Calculated properties

With r²SCAN+rVV10, we obtain for the etch step (*CH2)2(*O)SiF + HF(g) + NH3(g) → (*CH2)(*O)SiF2 + *CH3 + NH3(g) (HF breaking the Si-C back bond, with NH3 as the proton's relay; CH2 in place of two of the site's O neighbours) on α-cristobalite SiO2(101) with 4.9 single silanols per nm² (1.63 nm² cell) (remark: the saddle covers only a later part of the step) a Bader charge of the reacting Si atom at the transition state of 3.20 e, a Bader charge of the reacting C atom at the transition state of -1.27 e, a Bader charge of the reacting F atom at the transition state of -0.88 e and a Bader charge of the reacting N atom at the transition state of -1.07 e.